DFT results

Q: What does PET-OMat-S (machine-learned potential) give for the neutral B vacancy (VB) in perovskite-type Rh<sub>3</sub>ScB (35-atom cell, from the pure elements)?
A: The ΔE<sub>f</sub> is 0.90 eV.

Task: estimate the rev-vdW-DF2 result for Zn substituting for Pt (ZnPt) (site 4 of 4) in Sn<sub>2</sub>CuPt<sub>9</sub> [#123] (1 in 18) (remark: doubtful: it includes the strain energy of another functional's geometry).
Answer: substitutional energy -0.88 eV